Calculated properties

Calculations on CaSr2AsN [No. 74] with r2SCAN+rVV10 shifted to the HSE06 gap yield a theoretical absorption edge offset above E_g of 0.15 eV, a direct optical absorption onset E_onset at 10 μm⁻¹ of 2.56 eV, an absorption coefficient at 589 nm from direct transitions of 2.6 per μm and a theoretical maximum power conversion efficiency of a 0.5 μm thick solar cell from direct absorption of 27.5 %. Calculations on IrNiTe6 [No. 148] with r2SCAN yield a Fermi-level density of states of 0.56 per eV per atom.